| compound | symmetry | case | functional | remark | result |
|---|---|---|---|---|---|
| methylated amorphous SiO2 (a model of SiOCH), with 2.8 Si-CH3 and 1.4 OH per nm² | - | pentakis(dimethylamido)tantalum adsorbed, 1.45 nm² cell | transition-state theory on HSE06-D3(BJ)//r2SCAN+rVV10 | not checked against measurements; one patch of a glass that a learned potential made; the slab may have a lower form | Arrhenius activation energy E_a,des for desorption of the intact molecule, T = 250 °C 0.93 eV; lg(k_des/s⁻¹), molecular desorption, T = 150 °C 8.6; lg(k_des/s⁻¹), molecular desorption, T = 250 °C 10.7; lg(k_des/s⁻¹), molecular desorption, T = 350 °C 12.1; lg(k_des/s⁻¹), molecular desorption, T = 450 °C 13.1 |
| amorphous MgAl2O4 network | - | reaction Mg-O + H2O → Mg-OH + H-O of one molecule with one Mg-O bond, search over bonds of this kind, lowest result | PBE0-D3(BJ) on r2SCAN+rVV10 geometries | the same calculation in r2SCAN+rVV10 missed its lab check on reaction energies; a learned potential made the glass; the search is unsure in glasses with a metal; includes a lasting rearrangement of the glass | overall reaction energy from the free gas molecule and guest-free glass to the product (negative if downhill) -0.87 eV |
| pair of neutral Mn and Ge atoms in vacuum | - | unrestricted formalism, lowest electronic state obtained | scalar-relativistic PBE0 | unlike r2SCAN's | excess of α over β electrons at an interatomic distance of 1.3 Å 5; excess of α over β electrons at an interatomic distance of 1.4 Å 3 |
| pair of neutral Be and C atoms in vacuum | - | ΔE = E_pair − ΣE_atom, lowest electronic state identified | scalar-relativistic LDA | not checked against measurements | pair potential V(r) at r = 0.25 Å 421.9 eV; pair potential V(r) at r = 0.3 Å 280.7 eV; pair potential V(r) at r = 0.35 Å 193.1 eV; pair potential V(r) at r = 0.4 Å 136.9 eV; pair potential V(r) at r = 0.45 Å 100.1 eV; pair potential V(r) at r = 0.5 Å 75.33 eV |
| the reaction Al(CH3CH(CH2)CH3)2I* → Al(CH3CH(CH2)CH3)2* + I* on Al-terminated Al3Ta(110) | - | - | rev-vdW-DF2 | a lower path, on which other bonds change too, may exist | transition-state Al–I bond length for the bond being broken 4.53 Å; magnitude of the imaginary vibrational wavenumber at the saddle point, slab kept rigid 40 cm^-1; net Bader charge on the adsorbate in the activated complex -0.65 e; zero-point energy contribution to the forward activation barrier -0.03 eV |
| NbC | Fm-3m | Mo migration by the vacancy mechanism, on Nb's site, paired with a vacancy of Nb | DFT (r2SCAN) | this method missed its lab check | activation energy of diffusion at a fixed vacancy concentration 4.39 eV |
| monoclinic gallium oxide | - | Zn(Ga) defect, 4i Wyckoff site, 4 O neighbours, mean distance 1.85 Å, chemical potentials set to the elemental phases | rev-vdW-DF2 with HSE06 band edges | not checked against measurements | ΔH_f (E_F = E_VBM + E_g/2) 2.41 eV; stable charge state q at midgap E_F -1 e |
| Cl atom transfer from adsorbed SiCl2I2 to the Si-terminated NiSi2(111) surface, leaving SiClI2* | - | - | RPBE//rev-vdW-DF2 | not checked against measurements | reaction energy at infinite separation of the adsorbed species -0.98 eV |
| SiI3(ads) → SiI2(ads) + I(ads) on TiSi(210) (Si termination, b < c < a setting) | - | - | RPBE//rev-vdW-DF2 | an adsorbate has partly split; further bonds break past the saddle | barrier height from the adsorbed reactant to the transition state 0.06 eV |
| hexagonal wurtzite Al0.67Sc0.33N with 4.17% anion-site As doping | - | no applied stress, one SQS realization with cell contents Al32Sc16N46As2 | DFT-LDA | the same calculation in r2SCAN+rVV10 missed its lab check | high-frequency dielectric constant perpendicular to the c axis 5.66; extraordinary component of the high-frequency dielectric tensor, E ∥ c 6.16 |
| gadolinium-doped ZrO2 in the polar Pca2_1 phase, Gd on 6.25% of cation sites with compensating V_O on 1.56% of O sites | - | 0 GPa, one Zr30Gd2O63 quasirandom supercell, spatially uniform +P to −P switching, tetragonal pathway | r2SCAN+rVV10 | this method missed its lab check; real films switch at far lower fields | intrinsic coercive field for forward switching, from the steepest slope of the energy path 7.3 MV/cm; intrinsic coercive field from max. dE/dP along the path, backward switching 5.3 MV/cm |
| gas-phase ion-pair formation e⁻ + InH2(OiPr) → InH2⁻ + OiPr⁺ (rearranged) + e⁻ | - | - | CCSD(T)//ωB97X-D3(BJ) | not checked against measurements | thermodynamic threshold (T = 0 K) 7.78 eV |